1. trigonal vanadium platinum selenide VPtSe4 (P-3m1): LDA (remark: doubtful: it includes the strain energy of another functional's geometry) enthalpy of formation -0.48 eV atom⁻¹
2. monoclinic zirconium molybdenum silicide Zr3MoSi4 (Pm): PBE average distance from the Zr site to its 7 nearest neighbors 2.758 angstrom
3. hexagonal Pd6GeSi2 (P-6): PW91 volume 14.8 Å³/atom
4. monoclinic intermetallic MgMnCo2Ag2 (P21/m), -2.25% uniaxial deformation along [001]: PBEsol maximum distance from Mg to its first-shell neighbors 2.764 angstrom, mean transverse strain ε_trans 0.911 %
5. monoclinic In8P5As3 (Pm): PBEsol (remark: doubtful: it includes the strain energy of another functional's geometry) enthalpy of formation -0.19 eV atom⁻¹
6. Co5Ag2Cu (P3m1), -2.25% biaxial strain in the (0001) plane: LDA density of states N(E) averaged over approximately E_F ± 0.2 eV 0.868 states/eV per atom, spin polarization P close to the Fermi level -58.85 %, maximum site-projected spin moment 1.608 μ_B
7. trigonal W4S3Se4Te (P3m1), external pressure of 0.5 GPa: PET-OMat-S+D3(BJ) (machine-learned potential) volume 19.4 Å³/atom
8. orthorhombic potassium scandium titanium oxide KScTi2O6 (Amm2): LDA effective mass of electrons 5.44 m_0
9. orthorhombic indium gallium phosphide InGa2P3 (C222): PBEsol lowest zone-center optical phonon frequency (negative if imaginary) 72.46 cm⁻¹
10. 1T-TiS2 (P-3m1): r2SCAN+rVV10 lowest zone-center optical phonon frequency (negative if imaginary) 147.8 cm⁻¹
11. Co2ZrSi2 (I4/mmm): PBE (ρλ)_c 8.455 10⁻¹⁶ Ω m²
12. OII-HfO2, (100) biaxial strain, ε = -0.75%: LDA theoretical energy band gap 3.18 eV [experiment: unstrained HfO2 (amorphous): band gap 5.7 eV (electron energy loss spectroscopy)]